Q: What does r²SCAN ΔSCF on r²SCAN+rVV10 geometries give for an Ir atom (bonded to 5 C, and to 3 Ir of the surface) of intact adsorbed (1,5-cyclooctadiene)(ethylcyclopentadienyl)iridium on uncovered (111) face of iridium (surface coverage 0.63 nm⁻²) (remark: not checked against measurements; partly dissociated, with a bond stretched by over 18%; less sure for a transition metal in a compound)?
A: The core-level Ir 4f7/2 binding-energy shift (relative to Ir bonded to 9 C in gaseous Ir(EtCp)(cod), after adding the adsorbate-free surface's work function) is -0.15 eV, the initial-state part of the Ir 4f7/2 shift (relative to Ir bonded to 9 C in gaseous Ir(EtCp)(cod), after adding the adsorbate-free surface's work function) is 2.46 eV and the final-state (screening) part of the Ir 4f7/2 shift (relative to Ir bonded to 9 C in gaseous Ir(EtCp)(cod), after adding the adsorbate-free surface's work function) is -2.61 eV.